Simulation summary

According to r²SCAN+rVV10, the reaction Mo(cht)(CO)3 → C10H7MoO3* + H* (by C-H scission; Mo(cht)(CO)3 = tricarbonyl(cycloheptatriene)molybdenum) at a full inhibitor layer of bis(dimethylamino)dimethylsilane (bound by SiMe2(NMe2)2 → SiC4H12N* + C2H6N*; 1.3 per nm²), less one molecule per cell, on clean tungsten (110) surface (surface cell area 1.48 nm²) has a transition-state Bader charge of the reacting W atom of 0.35 e, a transition-state Bader charge of the reacting C atom of -0.41 e and a transition-state Bader charge of the reacting H atom of -0.14 e.